DFT results

Ca2Mg3Pd2 (C2/m), +2% biaxial strain in the (001) plane, other dimensions held / PET-OMat-S (machine-learned potential) (remark: without LO-TO splitting) / highest Γ-point phonon frequency 257 cm⁻¹
bismuth orthotantalate (BiTaO4) (Cmc21, orthorhombic) / PBEsol (remark: without LO-TO splitting) / highest Γ-point phonon frequency 892 cm⁻¹